First-principles data

## Mo(110) surface with a 1/2 ML (2×1) oxygen overlayer in threefold sites, surface Mo atom (bonded to O and 10 Mo, and to S of the adsorbate; 1.1 Å below the adsorbate-free surface's top heavy atom) beside intact adsorbed PhSH, coverage = 0.89/nm2
r2SCAN on r2SCAN+rVV10 geometries results
Bader charge of Mo (ground state): 0.45 e
Bader charge of Mo (with the core hole, counting its charge): 0.01 e